formula	symmetry	case	theory	remark	result
beta-silicon nitride	-	(Hf_Si + Mg_Si) complex, charge 0, atom: Mg with 4 N at 1.92 to 2.13 Å, part of the defect	r2SCAN	-	net Bader charge on Mg in the ground state 1.62 e
PtAl2	Fm-3m	Br trapped at a vacancy of Pt, Br next to 8 Al, including the vacancy's formation, Br taken from HBr with release of H2, removed Pt referred to the pure element	RPBE on rescaled r2SCAN geometries	not checked against measurements	E_sol (no ZPE) 3.19 eV; heat of solution with the ZPE correction calculated in r2SCAN 3.18 eV
gaseous ZnMe(NEtMe)	-	name: (ethylmethylamido)(methyl)zinc	binary-encounter-Bethe (BEB) theory on G0W0 levels//ωB97X-D3(BJ)	not checked against measurements	total electron-impact ionization cross section Q_ion(50 eV) 16.4 Å²; total electron-impact ionization cross section Q_ion(70 eV) 17.5 Å²; total electron-impact ionization cross section Q_ion(100 eV) 17.3 Å²; total electron-impact ionization cross section Q_ion(200 eV) 14.3 Å²; total electron-impact ionization cross section Q_ion(500 eV) 8.82 Å²; total electron-impact ionization cross section Q_ion(1000 eV) 5.50 Å²
clean Co(0001)	-	surface Co atom (bonded to 9 Co, and to Si of the adsorbate; level with the adsorbate-free surface's top heavy atom) beside the adsorbed product of the step SiCl4 → SiCl3* + Cl*, adsorbate coverage of 1.19 per nm²	r2SCAN ΔSCF on r2SCAN+rVV10 geometries	its lab check passed, but had no case like this; its calibration, in a metal, may not carry over; the product may have lower forms; about the mean of a spin-split line	Co 2p3/2 core-level binding energy (CLBE, Fermi-level reference, aligned to one measured peak) 778.44 eV
formation of B(CH₂)(CH₃)₂ and NH₃ from B(CH₃)₃ and NH₂ via gas-phase abstraction	-	-	ωB97M-V//ωB97X-D3(BJ)	-	reaction enthalpy ΔHr (298 K) -46.4 kJ/mol; ΔG of reaction at 100 °C and 1 bar -48.9 kJ/mol; ΔG of reaction at 200 °C and 1 bar -50.1 kJ/mol; ΔG of reaction at 300 °C and 1 bar -51.4 kJ/mol; ΔG of reaction at 400 °C and 1 bar -52.7 kJ/mol
bond-breaking step CH₃CH₂OH* → CH₃CHOH* + H* on chlorine-precovered ruthenium (0001), 5.9 Cl nm⁻²	-	surface cell area 1.02 nm²	harmonic transition-state theory on rev-vdW-DF2	this method missed its lab check on clean surfaces' barriers; any barrier to entering the layer is left out	log10(sr) at 300 °C, with sr the reactive sticking coefficient without blocking by the layer -3.4
the reaction AlH3(N(CH3)3)* → AlH3* + N(CH3)3* on Al/Cu-terminated η2-CuAl(001) (axes b < c < a)	-	-	harmonic transition-state theory on rev-vdW-DF2	this method missed its lab check on barriers; the saddle has no imaginary mode on a rigid slab	log10 of the forward rate constant in s⁻¹ at 200 °C 0.2; log10 of the forward rate constant in s⁻¹ at 300 °C 2.5; log10 of the forward rate constant in s⁻¹ at 400 °C 4.2; log10 of the reverse rate constant in s⁻¹ at 300 °C, per site at unit coverages 2.9; log10 of the reaction probability per gas-surface collision at 300 °C 0.0
ordered Hf₀.₅Zr₀.₅O₂	Pc	(Al_Hf + F_O) complex, polar orthorhombic phase, Hf and Zr in alternate (001) planes, charge +1, spin 1/2, on the O site with 2 Hf and 1 Zr at a mean 2.11 Å, about C1 symmetry, nucleus: Zr with 7 O at 2.02 to 2.43 Å, 2.43 Å from the atom with the most spin	HSE06	a lower, rearranged state exists; the isotropic part is numerically unsure by about 3 MHz; the isotropic part lacks core polarization	⁹¹Zr principal hyperfine coupling constant of smallest magnitude 7.10 MHz; ⁹¹Zr principal hyperfine coupling constant of intermediate magnitude 7.53 MHz; largest-magnitude principal value of the ⁹¹Zr hyperfine tensor 8.42 MHz
H₃PO₄-mediated Si–O bond scission in the SiO₂ model cluster SiF₃-OSi(OH)₃ in water	-	2 additional explicit H₂O, etchant at 1 mol L⁻¹, associative reaction path	ωB97M-V/C-PCM//B3LYP-D4	this method missed its lab check	Gibbs free energy of the reactant complex relative to the separated reactants at 25 °C 13.0 kJ/mol; Gibbs free energy of the first transition state (Si-O bond formation) relative to the separated reactants at 25 °C 14.2 kJ/mol; relative free energy ΔG of the adduct IM1 at 25 °C (separated reactants taken as zero) -2.3 kJ/mol; ΔG of TS2 vs. separated reactants (Si–O formation, 25 °C) 27.9 kJ/mol; G(INT2, adduct) − G(separated reactants) at 25 °C 10.5 kJ/mol; TS3 Gibbs energy vs. free reactants (2 H transfers, 25 °C) 47.6 kJ/mol
gallium arsenide (GaAs)	-	(As_Ga + Te_As) complex, charge 0, spin 1/2, about C3v symmetry, nucleus: As with 4 Ga at 2.44 to 2.45 Å, 5.53 Å from the atom with the most spin, mean of 3 alike	PBEsol on HSE06 geometries	-	CQ(⁷⁵As) -10.4 MHz; net unpaired spin inside the atomic Voronoi polyhedron 0.013 electrons
amorphous In-Ga oxide (In:Ga = 1:1)	-	In atom (bonded to 6 O; 3.57 Å from the defect) at an O vacancy (charge 0; the missing O was bonded to 3 In and 1 Ga; nearest metals Ga at 1.5 Å, In at 2.0 Å, In at 2.4 Å, In at 2.5 Å and Ga at 3.5 Å)	HSE06 on r2SCAN geometries	such values missed their lab check, which had only other elements; a learned potential made the glass	QCC C_Q for In-115 196 MHz
molybdenum impurity at the CSL Σ3 (112)[11̄0] symmetric tilt boundary in face-centred cubic copper	-	solute coverage of one atom per 0.63 nm²	r2SCAN	only its sign was checked against measurements	Rice-Wang change in work of separation per solute atom, solute left in its as-cleaved position (negative if embrittling) 0.47 eV; areal change in separation energy caused by the solute, with no solute rearrangement to other sites on the fracture surface 0.12 J m-2
ordered In₀.₁₂₅Al₀.₈₇₅N	Cm	Pb_Al defect, ordered alloy, Wyckoff position 2a, coordinated by 4 N at an average distance of 1.91 Å	HSE06	a charge may not be stable; this method missed its lab check on levels	zero-phonon energy for hole capture at a centre of charge 0 3.02 eV; Franck-Condon shift dFC for capture of a hole by a center of charge 0 0.78 eV; mean phonon energy Eph for capture of a hole by the 0 charge state 72 meV; lower bound on the Huang–Rhys factor S for hole capture in charge state 0 10.8; classical energy barrier for hole capture by multiphonon emission at charge 0 1.61 eV; Eem (radiative h⁺ capture, initial charge 0) 2.24 eV
SiH₃CH₃* → SiH₂CH₃* + H* step on Si-terminated CoSi₂(111) at a 1,4-diisopropyl-1,4-diazabutadiene (iPr-dad) precoverage of 0.7 nm⁻²	-	1.49 nm² cell, iPr-dad: 1,4-diisopropyl-1,4-diazabutadiene	rev-vdW-DF2	not checked against measurements	energy of reaction with all species adsorbed separately -0.92 eV
baddeleyite (zirconia)	-	Ir_Zr defect, charge 0, spin 1/2, about C1 symmetry, nucleus: Zr with 7 O at 2.06 to 2.32 Å, 3.36 Å from the atom with the most spin	HSE06	hardly checked against measurements for such a metal; the isotropic part is numerically unsure by about 3 MHz; the isotropic part lacks core polarization	a_iso(⁹¹Zr) -10.7 MHz
encounter complex in the gas-phase silyl-transfer reaction between SnCl₂ and SiH₂Cl₂ yielding Sn(SiHCl₂)Cl and HCl	-	2S+1 = 1	r2SCAN-D4//ωB97X-D3(BJ)	not checked against measurements	relative enthalpy at 298 K (vs. separated reactants) -26.0 kJ/mol